Simulation summary

When the [Ti(C3H5O3)(OH)(H2O)3]²⁺ complex in water (distorted octahedral, singlet, ligand bound by 1 alcohol O and 1 carboxyl O, protonated at carboxyl O; ligand, in any protonation state: L-lactate) is calculated with ωB97M-V/SMD//B3LYP-D4 with no outer waters, the HOMO energy is -11.503 eV, the LUMO energy (may be a diffuse state) is -0.612 eV, the continuum solvation energy is -874.9 kJ/mol and the dipole moment (about the center of mass) is 10.55 D.
When [Hf(HPO4)2(OH)(H2O)2]- in aqueous media (pentagonal bipyramidal, singlet, ligand bound by 4 phosphoryl O, protonated at phosphoryl O ×2; ligand, in any protonation state: phosphate) is calculated with ωB97M-V/SMD//B3LYP-D4 with no outer waters, the HOMO energy is -10.459 eV, the LUMO energy (may be a diffuse state) is 0.619 eV, the continuum solvation energy is -442.2 kJ/mol and the dipole moment (about the center of mass) is 16.65 D.
When the monocation [Ti(C6H4O2)(H2O)4]⁺ in water solution (octahedral, doublet, ligand bound by 2 phenolic O; ligand, in any protonation state: catecholate) is calculated with ωB97M-V/SMD//B3LYP-D4 with no outer waters, the HOMO energy is -7.693 eV, the LUMO energy (may be a diffuse state) is 0.450 eV, the continuum solvation energy is -431.3 kJ/mol and the dipole moment (about the center of mass) is 20.47 D.
We ran ωB97M-V/SMD//B3LYP-D4 with no outer waters on [Ni(NH3)(H2O)5]³⁺ in aqueous solution (geometry: octahedral, multiplicity: 2) and found that its HOMO energy is -12.216 eV, its LUMO energy (may be a diffuse state) is -3.718 eV, its continuum solvation energy is -2013.5 kJ/mol and its dipole moment (about the center of mass) is 4.34 D.